Calculated properties

C vacancy near the interface of SiO2 on 4H-SiC(11-20), 0.8 Å into the 4H-SiC from interface 2, at a site bonded to 1 O + 3 Si by TASK (remark: one site in one model; a metastable level in HSE06; a charge may be bound only by the small cell; an unsure charge correction; the same calculation in HSE06 missed its lab check) → transition level above valence band of 4H-SiC (-2/-3) 0.06 eV